Calculated properties

LDA predicts that an atomically thin sheet of orthorhombic PdS$_2$ (layer count 1) has a calculated lowest direct band-gap energy E$_{dir}$ of 1.589 eV. r2SCAN gives In at the Sn position (In$_{Sn}$) in As$_2$CdSn [#166] (on 1 of 7 sublattice sites) (remark: doubtful: it includes the strain energy of another functional's geometry) a substitution energy of -0.05 eV. PBE predicts that Zr at the In position (Zr$_{In}$) in InN$_2$Sc [#166] (+1.6% (0001) biaxial strain ({111} of the parent cubic lattice), 1 out of 7 replaced) (remark: doubtful) has a total spin magnetic moment of the cell of 0.281 μB and a maximum local spin moment of 0.054 μB. LDA predicts that the (010) facet of CMo$_2$ [#60] (9.0 Å thick layer) has an electron work function of 4.47 eV. In the lab, CMo2 (phase not stated) shows a work function of 4.74 eV. PET-OMat-S (machine-learned potential) predicts that N$_4$TeZn$_3$ [#31] has a Debye temperature derived from elastic moduli of 481.8 K. PBE predicts that the (100) facet of GePtRuSi [#4] (9.6 Å thick layer) has a surface energy of 0.82 J/m^2. PBE+D3(BJ) gives the (0001) facet of 4H-Ag (7.0 Å thick layer) (remark: doubtful) a mean density of states in a window of roughly ±0.2 eV centred on E$_F$ of 0.304 states/eV per atom. PBEsol gives AsP$_7$Zr$_4$ [#6] a mean As–neighbor distance (7 nearest neighbors) of 2.660 Å and a mean P–neighbor distance (7 nearest neighbors) of 2.680 Å. r2SCAN predicts that a neutral O vacancy (site 2 of 4) in SnGeSi2O8 [C2] (24-atom cell, from the pure elements) has an E$_f$ of 4.22 eV. PET-OMAD-S (machine-learned potential) gives Sb substituting for Sn (next to 4 Si) in SnGeSi3 [Cm] (1 in 6) a substitution energy of 0.43 eV. r2SCAN+SOC predicts that Si at the As position (Si$_{As}$) in AsP$_3$Th$_4$ [#229] (on 1 of 4 sublattice sites) (remark: doubtful: it includes the strain energy of another functional's geometry) has a substitution energy of 1.79 eV. PET-OMAD-S+D3(BJ) (machine-learned potential) predicts that cubic O$_3$SnSr has a polycrystalline longitudinal sound velocity of 6.675 km s⁻¹, a transverse sound velocity v$_t$ of the polycrystalline aggregate of 3.860 km s⁻¹ and a Debye temperature derived from elastic moduli of 540.9 K.